Calculated properties

HSE06 on r2SCAN geometries run on amorphous InGaZnO4 cooled from the melt at 270 K/ps, H atom (neighbours In at 1.75 Å (which has 5 O), Zn at 1.99 Å (4 O); nearest O at 2.52 and 2.55 Å) at interstitial H (charge -1; as H on metal; nearest metals In at 1.8 Å, Zn at 2.0 Å, Zn at 2.5 Å, Ga at 3.2 Å and Zn at 3.2 Å) (remark: such values missed their lab check, which had only other elements; a learned potential made the glass; usually not the lowest form at this charge; includes a lasting rearrangement of the glass) finished: nuclear quadrupole coupling constant C_Q of ²H = 0.068 MHz, EFG asymmetry parameter η = 0.07
PBEsol Born charges run on hydroxylated α-cristobalite SiO2(101) (single silanols, 4.9 OH/nm²), cell's unreacted O-H bonds (4, held in place) around the step Mo(CO)6 → Mo(CO)5* + CO, 1.6 nm² per periodic cell (remark: not checked against measurements; rough, from few k-points) finished: integrated molar absorption coefficient summed over their IR stretching bands (before the step, field normal to the surface) = 24 km/mol
r²SCAN run on S solute at the Σ9(114)[1-10] STGB in fcc Ir, 1 solute atom per 1.25 nm² (remark: only its sign was checked against measurements; the parted cell's thin grains changed as it relaxed) finished: solute-induced change in the work of separation per solute atom in the Rice-Wang model, solute staying where cleavage leaves it (negative = embrittling) = -3.29 eV, W_sep(segregated) − W_sep(clean), as-cleaved solute position = -0.42 J m-2
CCSD(T)//PBE0-D3(BJ) run on gas-phase reaction GaI3 + H2O → GaI2(OH) + HI (remark: not checked against measurements; the saddle lies below the separated products; the barrier from the reactants' complex may be much higher) finished: one-step enthalpic barrier at 298 K, measured from the isolated reactants = 56.4 kJ/mol
LDA on r2SCAN+rVV10 geometries run on a free-standing (0001) film of 2 cation layers cut from wurtzite (P63mc) GaN, 2×2 cell, with 3 × (OH⁻ added on the positive face and H⁺ added on the negative face) per 35 Å² cell (remark: not checked against measurements; sensitive to the arrangement of H) finished: E_vac at the face with positive polarisation charge referenced to E_vac at the face with negative polarisation charge = 2.32 eV
optB88-vdW//rev-vdW-DF2 run on cyclic adsorbate CH(SiCl2)CHCHCHCH on the Si termination of HfSi(210) (lattice constants a > c > b) (remark: the same calculation in rev-vdW-DF2 missed its lab check) finished: formation energy referenced to gas-phase HCl, SiH4, CH4 and H2 = 1.84 eV
transition-state theory on rev-vdW-DF2//r2SCAN+rVV10 run on bare TiN(100), 1-octanethiol adsorbed, 1.78 nm² cell, gas at 10 Pa (remark: not checked against measurements) finished: log10 of the fractional coverage of physisorbed or chemisorbed intact molecules in equilibrium with the gas at 250 °C, not counting reactions = -3.2
transition-state theory on ωB97M-V//r2SCAN+rVV10 run on OH-terminated amorphous TiO2 (4.1 OH nm⁻²), reaction O-H* + HfCl4 → O-HfCl3* + HCl at a full inhibitor layer of butylphosphonic acid (bound by BuPO3H2 + OH* → PC4H10O3* + H2O; 3.4 per nm²), A = 1.46 nm², P = 10 Pa (remark: not checked against measurements; a surface atom is drawn up, over an unknown barrier; from a constrained structure, not a true saddle; one patch of a glass that a learned potential made; other bonds change too; with estimated vibrations) finished: log10 of the net rate per site in s⁻¹ at 150 °C, ignoring competing reactions = -28.1, log10 of the net rate per site in s⁻¹ at 250 °C, ignoring competing reactions = -20.3, log10 of the net rate per site in s⁻¹ at 350 °C, ignoring competing reactions = -15.0
PBEsol + non-self-consistent spin-orbit coupling on rescaled r2SCAN geometries run on Os (P63/mmc, No. 194), self-supporting film (orientation (0001), thickness 4.1 nm), 19 monolayers (remark: a lower magnetic state may have been missed) finished: g(E_F), electronic density of states per atom at the Fermi level = 0.657 states/(eV atom)
HSE06 on r2SCAN geometries run on amorphous In-Ga-Zn oxide (In:Ga:Zn = 2:2:1), O atom (bonded to 2 In, 1 Ga and 1 Zn; 3.70 Å from the defect) at interstitial H (charge +1; as a hydroxyl; nearest metals Zn at 2.3 Å, Zn at 2.5 Å, In at 2.7 Å, Ga at 2.9 Å and Ga at 3.0 Å) (remark: such values missed their lab check; a learned potential made the glass; includes a lasting rearrangement of the glass) finished: electric quadrupole coupling constant C_Q of the O-17 nucleus = -1.56 MHz
LAK on r2SCAN geometries run on a-InGaZnO (In:Ga:Zn = 3:1:2), O atom (bonded to 2 Ga and 1 Zn; 3.19 Å from the defect) at an O vacancy (charge 0; the missing O was bonded to 2 In and 2 Zn; nearest metals Zn at 1.7 Å, In at 2.0 Å, Zn at 2.3 Å, In at 2.5 Å and In at 3.2 Å) (remark: such values missed their lab check; a learned potential made the glass; it may ionize in a larger cell) finished: electric quadrupole coupling constant C_Q of the O-17 nucleus = 5.02 MHz
rev-vdW-DF2 run on reaction of adsorbed HI with adsorbed O to give adsorbed OH and adsorbed I on the (111) surface of Al3Sc terminated by both Al and Sc (remark: this method missed its lab check) finished: activation energy relative to the separately adsorbed reactants = 0.17 eV
r2SCAN+rVV10 run on rutile TiO2, P42/mnm phase, (110) film under 25% of the coherent epitaxial strain for IrO2 (remark: not checked against measurements; its symmetry isn't settled; one mode may be slightly unstable) finished: normalised weight w_O at the valence band edge = 0.98, titanium character of the conduction-band-edge states = 0.97
HSE run on Si, substitutional cadmium (Cd_Si), charge +1, spin 3/2, about Td symmetry, nucleus: Si with 4 Si at 2.33 to 2.36 Å, 3.89 Å from the atom with the most spin, mean of 12 alike (remark: the isotropic part lacks core polarization) finished: ²⁹Si A-tensor principal component of least magnitude = -1.38 MHz, ²⁹Si hyperfine parameter A_2 (principal values ordered by magnitude) = 2.24 MHz, largest-magnitude principal component of A(²⁹Si) = 2.28 MHz
RPBE ΔSCF on r2SCAN+rVV10 geometries run on bare NiSi(010), in the setting Pnma, whose b is the shortest axis, surface Si atom (bonded to 4 Ni and Si, and to F of the adsorbate; 0.1 Å above the adsorbate-free surface's top heavy atom; one of 2 alike) beside reacted MoF6 (split into F4Mo (on Ni and Si) and 2 × F (on Si)), coverage 0.89 per nm² (remark: its lab check passed, but had no case like this; the thin slab distorts; the surface is metastable, as it has a lower form; other products may be lower) finished: Fermi-referenced Si 2p3/2 XPS binding energy calibrated to a single measured peak = 100.17 eV, ΔE_B(Si 2p3/2) relative to the substrate line = 0.49 eV
ωB97M-V/SMD//B3LYP-D4 run on aqueous hydrolysis of the silicon–nitrogen bond by H2O in silicon nitride modeled as the Si(OH)3-NHSiH3 cluster, pure water, 3 explicit water molecules added, associative alternative to the lowest pathway identified (remark: this method missed its lab check; ωB97M-V's Si-N barriers are far below those from measured etch rates) finished: ΔG‡ at 25 °C (maximum rise in G from the reactants or any prior minimum) = 91.8 kJ/mol